Simulation summary

Compound & Space group & Case & Theory & Result \\
\hline
Ti2NbCu3 intermetallic & P-6m2 & - & HSE06 hybrid DFT & density of states within about 0.2 eV of the Fermi level 0.778 states/eV per atom \\
PtRh2Cd intermetallic & Cmmm & in the PtRh2Zn lattice & DFT-LDA & density of states within about 0.2 eV of the Fermi level 0.936 states/eV per atom; mean Fermi velocity 4.216 10⁵ m/s \\
Ta2W2Mo & I4mm & +3% uniaxial strain along [100], other dimensions held & r2SCAN+SOC & density of states within about 0.2 eV of the Fermi level 0.512 states/eV per atom \\
tin silicide (Sn7Si) & I-42m & - & SCAN+rVV10 & density of states within about 0.2 eV of the Fermi level 0.468 states/eV per atom \\